Calculated properties

compound & space group & case & method & remark & result \\
\hline
HfZrO4 & Pc & interstitial Ga, an ordered alloy, in the lowest form on its migration path & hybrid DFT (HSE06) & a rival form or path lies close; not checked against measurements & lowest principal value of the defect elastic dipole, q = +3, Fermi energy at the valence-band maximum (expansion positive) 14.9 eV; elastic dipole tensor, middle principal component, q = +3, EF at VBM, positive if the defect expands the lattice 20.3 eV; largest eigenvalue of the defect force-dipole tensor at charge +3, with the Fermi level at the valence band edge (positive when the defect expands the lattice) 41.5 eV \\
the reaction Al(dmap)* → Al* + dmap* on Cu(111) & - & dmap: 1-dimethylamino-2-propoxide & optB88-vdW//rev-vdW-DF2 & the same calculation in rev-vdW-DF2 missed its lab check; the saddle has no imaginary mode on a rigid slab; DFT didn't follow the whole path & activation energy from the adsorbed reactant 2.04 eV \\